Simulation summary

At the HSE06 (relaxed in HSE06) level, interstitial H in amorphous Ga-Sn-O with an Ga/Sn atomic ratio of 1/1 (avg. over sites) (remark: a learned potential made the glass; probably too shallow; leaves out levels buried in the valence band, so may be too shallow) shows a filled Kohn-Sham level of H relative to the conduction band minimum (charge -1) of -2.05 eV. According to HSE06 hybrid DFT, hydrogen interstitial (H_i) in a-In-Sn-Zn-O with In:Sn:Zn = 3:1:2 (avg. over sites) (remark: a learned potential made the glass; probably too shallow; leaves out levels buried in the valence band, so may be too shallow) has a filled Kohn-Sham level of H relative to the conduction band minimum (charge -1) of -1.68 eV.